Substitutional beryllium (Be_C) in diamond (carbon) (charge +1, spin 3/2, about Td symmetry, nucleus: C with 3 C at 1.51 Å and 1 Be at 1.70 Å, 1.7 Å from the atom with the most spin, mean of 4 alike) was studied in DD-PBE0 on HSE06 geometries, where its carbon-13 contact hyperfine coupling equals 14.0 MHz, its dipolar ¹³C hyperfine coupling constant T (A∥ = a_iso + 2T) equals 11.2 MHz and its atomic spin population (Voronoi partitioning) equals 0.274 electrons. Within HSE06 hybrid DFT, magnesium at the germanium position (Mg_Ge) in alpha-quartz germanium dioxide (P3_121, #152) (charge +1, spin 3/2, about C2 symmetry, nucleus: O with 1 Ge at 1.75 Å and 1 Mg at 1.90 Å, 3.06 Å from the atom with the most spin, mean of 2 alike) (remark: a lower, rearranged state exists; the ground state is unsure) is found to have a local p-channel spin population (PAW-sphere projection) of 0.408 electrons. interstitially incorporated Ir in amorphous GeO2 (charge -1, Fermi level at mid-gap, mean over cells' lowest sites) was studied in PBEsol on r2SCAN geometries (remark: not checked against measurements; a learned potential made the glass), where its solution energy referenced to bulk Ir equals 3.80 eV and its formation energy with μ_Ir set to the energy of an isolated Ir atom equals -4.57 eV. The reaction SiH2Cl* → SiH2* + Cl* (decomposition of an adsorbed fragment; the group's Cl moves to a surface Si atom that is three or more bonds from its site, and its Si atom bonds to a surface Si atom that is two bonds from its site) at the two atoms of one dimer (Si-SiH2Cl and Si-Cl) on otherwise bare Si(001)-(2×1) strained −3.0% in plane (2.22 nm² cell) was studied in HSE06-D3(BJ)//r2SCAN+rVV10 (remark: not checked against measurements; a state with two lone dangling bonds may have a lower, spin-polarized form; the reference surface relaxed to a lower form), where its ΔE_rxn equals -0.45 eV. Within HSE06 on r2SCAN geometries, an In atom (bonded to 5 O; to 6 O without the defect; 2.37 Å from the defect) at an O vacancy (charge +2; the missing O was bonded to 4 In; nearest metals In at 2.2 Å, In at 2.4 Å, In at 2.6 Å, In at 2.7 Å and In at 3.5 Å) in amorphous indium-gallium oxide (2:1 In:Ga) (remark: such values missed their lab check, which had only other elements; a learned potential made the glass) is found to have a C_Q (e²qQ/h) of ¹¹⁵In of 328 MHz. Within r2SCAN meta-GGA, an extra N atom in amorphous Ru70Ta30 (mean over cells, without zero-point energy) (remark: not checked against measurements; the glass itself settled at a site, which makes this unsure; a most stable site has a host atom moved to another place, and a lower one may have been missed; for H in metallic glasses such barriers are mostly above the measured ones; a learned potential made the glass) is found to have an activation energy of the diffusion coefficient of 1.73 eV. Within BEEF-vdW on rev-vdW-DF2 geometries, an ordered monolayer of the sulfonic acid C4H10O3S (R-SO3H → RSO3* + H*, R = butyl, H* on a surface anion) on clean β-Ga2O3(010) (4.37 molecules per nm², 3 per cell) (remark: this kind of calculation missed its lab check; such changes were mostly too negative) is found to have a work function change upon coating (vacuum level shift, no band bending) of -1.07 eV. Within r2SCAN meta-GGA, a Zn atom (bonded to 4 O at 1.99 to 2.08 Å) in a-In–Ga–Zn–O with cation ratio In:Ga:Zn = 1:1:4 (defect-free, quenched sample 6) (remark: such values missed their lab check; a learned potential made the glass) is found to have a C_Q(⁶⁷Zn) of 10.7 MHz and an asymmetry parameter of the nuclear quadrupole interaction of 0.77. Within GGA-PBEsol, antipolar orthorhombic Pbca HfO2 with a titanium cation fraction of 12.5% (clamped to the polar phase's (111) plane at 0% biaxial strain, in its own lowest orientation, one quasi-random Hf28Ti4O64 cell) (remark: not checked against measurements) is found to have a minimum pseudocubic lattice parameter of 4.958 angstrom, a length of the middle pseudocubic axis of 5.016 angstrom and a length of the longest pseudocubic cell edge of 5.196 angstrom. InAlP2 (P-4m2) with Te replacing 6.25% of the P atoms, i.e. 1.4×10²¹ Te atoms per cm³ (ordered alloy, periodic array of neutral dopants, at the undoped r2SCAN lattice, no spin-orbit coupling) was studied in r2SCAN meta-GGA (remark: the same calculation in HSE06 missed its lab check), where its computed ΔEg on doping (host-like band edges) equals -0.060 eV. Palladium at the gallium position (Pd_Ga) in zinc blende gallium phosphide (net spin 2 μB at charge -1 and 1 μB at charge -2) was studied in r2SCAN + one-dimensional multiphonon theory with HSE06 coupling (remark: the spin is unsure; from an extrapolated curve; other routes probably dominate; such values missed their lab check badly, and real capture can be far faster), where its direct MPE electron capture cross section at room temperature (initial charge -1) equals 1.1e-22 cm². Within RPBE ΔSCF on r2SCAN+rVV10 geometries, a Zr atom (in C9H17N2Zr; bonded to 2 N and 5 C, and to N of the surface) of the adsorbed product of the step ZrCp(NMe2)3 → Zr(C5H5)(NMe2)2* + NMe2* on bare TiN(100) (coverage 0.86 per nm²) (remark: not checked against measurements; the program warned about the relaxation's electronic state; the product may have lower forms; less sure for a transition metal in a compound) is found to have a core-level Zr 3d5/2 binding-energy shift (relative to Zr bonded to 3 N and 5 C in gaseous ZrCp(NMe2)3, after adding the adsorbate-free surface's work function) of -2.69 eV. the third transition state in the aqueous cleavage of the Si-O bond of SiF3-OSi(OH)3 (a cluster model of SiO2) by HF2⁻ (1 further explicit water, etchant at 1 mol/L, associative path; at this point: H transfer) was studied in ωB97M-V/SMD//B3LYP-D4, where its Wiberg bond order (WBO) of the silicon–oxygen bond to the leaving group equals 0.53, its intrinsic atomic orbital (IAO) charge on the Si center equals 1.99 e and its partial charge on the leaving oxygen from intrinsic atomic orbital analysis equals -1.04 e. An osmium interstitial (Os_i) in hexagonal zirconium diboride (P6/mmm, #191) was studied in RPBE on r2SCAN geometries (remark: not checked against measurements; may not be converged with the cell's size; it pushes an atom of B off its site), where its solution energy of Os relative to bulk Os equals 9.07 eV. cyclo[CH(SiH)CHCHCHCH]* → cyclo[CH(Si)CHCHCHCH]* + H* on the Mo/Si-terminated tetragonal MoSi2(110) surface was studied in rev-vdW-DF2 (remark: this method missed its lab check), where its activation barrier relative to the adsorbed reactant equals 0.61 eV. Within HSE06 ΔSCF on r2SCAN+rVV10 geometries, an F atom (bonded to S; F-S 1.60 Å) of intact adsorbed SF4 on bare α-Al2O3(0001) (coverage 0.73 per nm²) (remark: its lab check passed, but had no case like this; partly dissociated, with a bond stretched by over 18%; at best metastable, as a reacted form is lower; less sure, as electrons probably drifted into a level that the hole pulls down) is found to have a F 1s BE (vs. E_vac of the adsorbate-free surface, one-point calibration to experiment) of 692.70 eV. Within r2SCAN on HSE06 geometries, an iridium interstitial (Ir_i) in α-quartz silica (charge 0, spin 1/2, about C1 symmetry) is found to have a spin population summed over all Ir atoms of 0.87 electrons, a spin population summed over all O atoms of 0.14 electrons and a spin population summed over all Si atoms of -0.01 electrons. Sb on P's site at the In core of the 90° Shockley partial in InP (F-43m) (Burgers vector 1/6⟨112⟩, line along ⟨110⟩, glide plane (111), core structure: glide set, with the double-period reconstruction, one defect per 16.7 Å of line) was studied in r2SCAN meta-GGA (remark: this method missed its lab check in Si; the core shifts or is rebuilt, so it depends on the defects' spacing), where its segregation energy to the dislocation for charge state 0, sign chosen so that positive means attraction equals 0.55 eV. The reaction Ga(OiPr)* + Cl* + iPrOH(g) → Ga(OiPr)2* + HCl(g) at a top Ga atom (originally bonded to 3 N and 2 Cl) on Cl-covered GaN(0001) having three Cl atoms for each four uppermost Ga (1.05 nm² cell) was studied in ωB97M-V//r2SCAN+rVV10 (remark: not checked against measurements; a state may be metastable; the polar slab has an unscreened field), where its reaction energy for uptake of the ligand equals 0.70 eV. Sb migration by the vacancy mechanism in Ti2N (P42/mnm) (on Ti's site, paired with a vacancy of Ti, rich limits set by the pure elements or spontaneous vacancies, ignoring other compounds) was studied in optB86b-vdW on r2SCAN geometries (remark: the same calculation in r2SCAN missed its lab check; may not be converged with the cell's size; diffusion in real samples may be far faster), where its Ti-rich activation energy for diffusion via equilibrium vacancies equals 4.18 eV and its N-rich activation energy for diffusion via equilibrium vacancies equals 2.01 eV. The reaction GeH3SiH3(g) → GeH2SiH3* + H* (dissociative adsorption) at the two atoms of one dimer (bare Ge and bare Ge) on H/Ge(001)-(2×1), H-covered everywhere but the reaction site (2.56 nm² cell) was studied in HSE06-D3(BJ)//r2SCAN+rVV10 (remark: r2SCAN+rVV10 missed its lab check on barriers), where its transition-state energy relative to the adsorbed state equals 0.60 eV, its ΔETS with reactants at infinite separation as reference equals -0.12 eV, its reverse activation energy equals 2.06 eV and its overall energy barrier (largest rise from any state to a later one) equals 0.60 eV. Palladium at the aluminum position (Pd_Al) in wurtzite aluminum nitride (P6_3mc, #186) (net spin 2 μB at charge -1 and 1 μB at charge -2) was studied in HISS (remark: such values missed their lab check), where its vertical emission energy for radiative capture of an electron by the defect in charge state -1 equals 2.00 eV, its vertical optical ionization energy, electron to the conduction band, initial charge state -2 equals 3.40 eV, its vertical emission energy for radiative capture of a hole by the defect in charge state -2 equals 3.22 eV and its vertical optical transition energy for hole ionization at q = -1 equals 4.62 eV. Indium at the tin position (In_Sn) in ordered inverse spinel zinc orthostannate (P4_122, #91) (with the pure elements as reservoirs) was studied in rev-vdW-DF2 with HSE06 band edges (remark: not checked against measurements), where its formation energy for EF in the middle of the band gap equals 1.83 eV and its stable charge state q at midgap EF equals -1 e. Within HSE06 hybrid DFT, silicon at the boron position (Si_B) in hexagonal boron nitride (at the measured lattice, charge 0, spin 1/2, about C3v symmetry, nucleus: N with 2 B at 1.43 Å and 1 Si at 1.69 Å, 1.69 Å from the atom with the most spin, mean of 3 alike) is found to have an isotropic hyperfine parameter A_iso of ¹⁴N of 19.4 MHz, a ¹⁴N dipolar HFCC A_dip (A∥ = A_iso + 2A_dip) of 3.48 MHz, a quadrupolar coupling constant CQ for nitrogen-14 of -1.30 MHz, a nuclear quadrupole coupling asymmetry η of 0.09, an atomic spin population (Voronoi partitioning) of 0.065 electrons and a site-projected net spin of s character (PAW sphere) of 0.007 electrons.